Compound; Case; Functional; Shortest Mg–O bond length [angstrom]; Length of the longest magnesium–oxygen bond [angstrom]; Magnesium–nitrogen bond distance to the adsorbate [angstrom]
bare MgO(100); "surface Mg atom (bonded to 5 O, and to N of the adsorbate; 0.2 Å above the adsorbate-free surface's top heavy atom; one of 3 alike) beside intact adsorbed Sn(NMe2)4, coverage 0.71 per nm²"; r2SCAN+rVV10; 2.07; 2.26; 2.27